rev-vdW-DF2 gives MoH(NH3)Cp2 adsorbed on Mo/N-terminated β-Mo2N(001) a longest Mo-C bond length within the adsorbate of 2.54 Å, a longest Mo-H bond length within the adsorbate of 2.15 Å and a Mo-N bond length within the adsorbate of 2.31 Å. rev-vdW-DF2 predicts that MoHCp2 adsorbed on Si-terminated hexagonal MoSi2(10-11) (remark: the surface itself rearranges) has a longest Mo-C bond length within the adsorbate of 2.51 Å and a Mo-H bond length within the adsorbate of 1.78 Å.